Calculated properties

| crystal | case | theory | remark | result |
|---|---|---|---|---|
| He + Ga system (two neutral atoms in free space) | lowest electronic state found, relative to the separate atoms | scalar-relativistic LDA | not checked against measurements | interaction energy (2.2 Å apart) 0.059 eV; interaction energy (2.4 Å apart) -0.006 eV; interaction energy (2.6 Å apart) -0.031 eV; interaction energy (2.8 Å apart) -0.035 eV |
| He + Be system (two neutral atoms in free space) | lowest electronic state found, relative to the separate atoms | scalar-relativistic CCSD(T) | not checked against measurements | interaction energy (0.25 Å apart) 181.8 eV; interaction energy (0.3 Å apart) 132.1 eV; interaction energy (0.35 Å apart) 97.93 eV; interaction energy (0.4 Å apart) 73.46 eV; interaction energy (0.45 Å apart) 55.52 eV; interaction energy (0.5 Å apart) 42.23 eV |
| Be + Bi system (two neutral atoms in free space) | lowest electronic state found, relative to the separate atoms | scalar-relativistic LDA | not checked against measurements | interaction energy (0.15 Å apart) 9527.2 eV; interaction energy (0.2 Å apart) 5322.6 eV; interaction energy (0.25 Å apart) 3317.7 eV; interaction energy (0.3 Å apart) 2200.3 eV; interaction energy (0.35 Å apart) 1508.6 eV; interaction energy (0.4 Å apart) 1065.7 eV |
| an isolated pair of neutral Kr and Pt atoms | lowest electronic state found, relative to the separate atoms | scalar-relativistic r²SCAN | not checked against measurements; lacks spin-orbit coupling, which matters here | interaction energy (1.1 Å apart) 143.5 eV; interaction energy (1.2 Å apart) 90.57 eV; interaction energy (1.3 Å apart) 57.48 eV; interaction energy (1.4 Å apart) 36.38 eV; interaction energy (1.5 Å apart) 22.76 eV; interaction energy (1.6 Å apart) 13.94 eV |
| Si + Mo system (two neutral atoms in free space) | lowest electronic state found, relative to the separate atoms | scalar-relativistic MP2 | not checked against measurements | interaction energy (1.2 Å apart) 41.81 eV; interaction energy (1.4 Å apart) 15.66 eV; interaction energy (1.5 Å apart) 9.027 eV; interaction energy (1.6 Å apart) 4.671 eV; interaction energy (1.8 Å apart) 0.280 eV; interaction energy (2 Å apart) -1.535 eV |
| an isolated pair of neutral Mn and Ga atoms | lowest electronic state found, relative to the separate atoms | scalar-relativistic CCSD(T) | not checked against measurements | interaction energy (2.2 Å apart) 0.317 eV |
| isolated neutral Pd–Pd atom pair | lowest electronic state found, relative to the separate atoms | scalar-relativistic Hartree-Fock | not checked against measurements | interaction energy (0.35 Å apart) 8381.9 eV; interaction energy (0.4 Å apart) 5743.0 eV; interaction energy (0.45 Å apart) 4103.5 eV; interaction energy (0.5 Å apart) 3034.4 eV; interaction energy (0.6 Å apart) 1733.3 eV; interaction energy (0.7 Å apart) 994.9 eV |
| an isolated pair of neutral Mg and Si atoms | lowest electronic state found, relative to the separate atoms | scalar-relativistic MP2 | not checked against measurements | interaction energy (2.4 Å apart) -0.759 eV |